First-principles data

When LaHfSbO₆ [P312] is calculated with PBE, the E_f is -2.68 eV atom⁻¹.
When CuS [F-43m] is calculated with r2SCAN, the crystal density is 4.61 g/cm³, the atomization energy per atom is 3.70 eV atom⁻¹ and the electronic density of states at the Fermi level N(E_F) is 0.82 per eV per atom. In the lab, CuS (P63/mmc) shows a density of 4.6 g/cm³ (288 to 298 K) and a cohesive energy of 668 kJ/mol, or 3.46 eV per atom (heats of formation).
We ran r2SCAN on manganese monogermanide [P6₃/mmc] (no spin) and found that its crystal density is 8.02 g/cm³, its atomization energy per atom is 3.25 eV atom⁻¹ and its electronic density of states at the Fermi level N(E_F) is 0.575 per eV per atom.
We ran r2SCAN on RbTl₄Cl₅ [P2₁] and found that its atomic volume is 32.5 Å³ per atom.
When K₃NaZrO₄ [P-43m] is calculated with HSE06, the calculated band-gap energy is 3.64 eV.
When Pb₃TeI₄ [P-3m1] is calculated with r2SCAN+rVV10, the crystal density is 6.46 g/cm³, the formation energy with respect to competing phases is 5 meV/atom and the atomization energy per atom is 2.87 eV atom⁻¹.
We ran HSE06 on Na₄CdS₃ [Imm2] and found that its calculated band-gap energy is 3.01 eV.
When BaCa₂RhO₅ [Immm] is calculated with r2SCAN, the atomic volume is 13.8 Å³ per atom.